Compound	Space group	System	Functional	Remark	a_iso(⁹¹Zr) [MHz]
monoclinic ZrO2	P21/c	Nb on Zr's site next to Y on Zr's site, charge +1, spin 1/2, about C1 symmetry, nucleus: Zr with 7 O at 2.07 to 2.19 Å, 2.19 Å from the atom with the most spin	HSE06	the isotropic part is numerically unsure by about 3 MHz; the isotropic part lacks core polarization	10.3